Simulation summary

At the DFT-r2SCAN level, O₆Ti₃V (space group Pc) shows a volume per atom of 10.3 Å3/atom. At the r2SCAN+U+rVV10 level, F₆MgNi₂ (space group P3̄1m) shows a volume per atom of 10.7 Å3/atom. According to r2SCAN+rVV10, Mg₃₀SiTe₃₂ (space group Cm) has a volume per atom of 33.4 Å3/atom. According to DFT-r2SCAN, CrAu4Al (space group Pmmm) has a volume per atom of 16.6 Å3/atom. According to DFT-r2SCAN, La11Cr4ThN20 (space group P422) has a volume per atom of 14.7 Å3/atom. According to r2SCAN+rVV10, CsNb3O6 (space group R-3c) has a volume per atom of 16.9 Å3/atom. At the DFT-r2SCAN level, La4IrCu2Si3HBr (space group R3m) shows a volume per atom of 21.6 Å3/atom. At the r2SCAN+rVV10 level, Zr4TeSe7 (space group P3m1) shows a volume per atom of 26.5 Å3/atom. At the DFT-r2SCAN level, CoPRe (space group Pnma) shows a volume per atom of 11.7 Å3/atom. At the r2SCAN+rVV10 level, HfIn₂SiTe (space group P4/nmm) shows a volume per atom of 23.0 Å3/atom. According to DFT-r2SCAN, Au₄Pd₃Pt₅ (space group P1̄) has a volume per atom of 15.9 Å3/atom. According to r2SCAN+U, NiO₃Sr (space group P3̄c1) has a volume per atom of 12.0 Å3/atom. According to DFT-r2SCAN, GeO₁₄Si₃W₂ (space group P2) has a volume per atom of 15.4 Å3/atom. According to DFT-r2SCAN, CaMg3Ni2H8 (space group C2/c) has a volume per atom of 10.2 Å3/atom. At the DFT-HSE06 level, Cu₃Gd₁₂O₂₄Y (space group P1̄) shows a volume per atom of 13.8 Å3/atom. At the DFT-r2SCAN level, Bi₂Ga₃La₃O₁₂ (space group Ia3̄d) shows a volume per atom of 14.6 Å3/atom. At the DFT-r2SCAN level, LaBiGeO6 (space group P312) shows a volume per atom of 13.9 Å3/atom. According to DFT-r2SCAN, O₄TiW (space group I4₁md) has a volume per atom of 10.9 Å3/atom. According to DFT-r2SCAN, AlLaO₆SrTi (space group P4mm) has a volume per atom of 11.4 Å3/atom. According to DFT-r2SCAN, Ag₄CaO₁₂W₃ (space group P2/c) has a volume per atom of 13.2 Å3/atom. At the DFT-r2SCAN level, C₁₇SnZr₁₈ (space group P3̄1m) shows a volume per atom of 13.6 Å3/atom. At the DFT-r2SCAN level, CFe₁₅Pd₄₄ (space group P4/m) shows a volume per atom of 14.3 Å3/atom. According to DFT-r2SCAN, GeLaRu (space group Pnma) has a volume per atom of 20.3 Å3/atom. According to DFT-HSE06, Ge₁₁Mn₁₂O₃₆Si (space group P1) has a volume per atom of 11.9 Å3/atom.